DFT results

the reaction cyclo[C(CH3)(Si)CHCHCHCH]* → (MeCp)* + Si* on Si-terminated HfSi(210) (axes b < c < a) by rev-vdW-DF2 (remark: not checked against measurements) => energy of reaction with all species adsorbed separately -0.95 eV
adsorbate-free (10-10) surface of wurtzite-type ZnO, reaction Ta(NMe2)5 → Ta(NMe2)4* + NMe2* (dissociative adsorption), 1.34 nm² cell by r2SCAN+rVV10 (remark: not checked against measurements; a structure isn't fully relaxed; charge probably enters the slab's conduction band, so it's sensitive to the k-mesh and method) => best-site reaction energy, separated reactants to product (best of the sites found) -3.05 eV